Computed values

Crystal  Symmetry  Theory  Result
GdMnO3  Pnma  r2SCAN+U  density 7.41 g/cm³; energy above competing phases -40 meV/atom
Al3 Co4 Si1  No. 229  r2SCAN  density 6.44 g/cm³; energy above competing phases 6 meV/atom; cohesive energy 4.82 eV/atom; states at Fermi level 0.24 per eV per atom
Ir3 Ni1  No. 139  r2SCAN  density 19.65 g/cm³; energy above competing phases 18 meV/atom; cohesive energy 6.50 eV/atom; states at Fermi level 1.00 per eV per atom
double perovskite Ba₂YbTaO₆  -  r2SCAN+rVV10  density 8.20 g/cm³; energy above competing phases -101 meV/atom; cohesive energy 6.67 eV/atom
Al1 B1 Ba1 O4  No. 146  r2SCAN  density 4.20 g/cm³; cohesive energy 6.40 eV/atom
Pd23 Sb12 Sn1 Te12  No. 146  r2SCAN  density 8.90 g/cm³; energy above competing phases 39 meV/atom; cohesive energy 3.60 eV/atom; states at Fermi level 0.42 per eV per atom
Cu1 Er1 Ge1  No. 186  PBEsol  density 9.49 g/cm³; energy above competing phases -57 meV/atom; states at Fermi level 0.14 per eV per atom
Rb2TiO3  Cmce  r2SCAN  density 3.70 g/cm³; energy above competing phases 6 meV/atom; cohesive energy 5.07 eV/atom